r2SCAN predicts that ZnAg4La (space group F-43m) has an electronic density of states near the Fermi level (within about 0.4 eV) of 0.440 states/eV per atom.
HSE06 predicts that a Br atom occupying a F lattice site (2-fold site) in TiRb2F5 (space group P4/mmm) (on 1 of 20 sublattice sites) has a total spin magnetic moment of the cell of 4 μ_B and a highest spin moment of any atom of 0.765 μ_B.